compound  functional  remark  energy change of the surface reaction, each species adsorbed on its own [eV]
the reaction cyclo[C(CH2CH3)CH2CH2CH2CHCH]* → cyclo[C(CH2CH3)CH2CH2CHCHCH]* + H* on Mo(111)  optB88-vdW//rev-vdW-DF2  not checked against measurements  -0.46
conversion of adsorbed CH3C(CH2)(O)C(CH2)CH2 and adsorbed oxygen into adsorbed CH3C(CH2)(O)C(CH)CH2 and adsorbed OH on Ru(10-11)  optB88-vdW//rev-vdW-DF2  not checked against measurements  0.35